| Formula | Symmetry | Theory | Bulk modulus B<sub>0</sub> [GPa] |
|---|---|---|---|
| Sr<sub>3</sub>Si<sub>2</sub>C<sub>12</sub> | No. 187 | DFT-r2SCAN | 122 |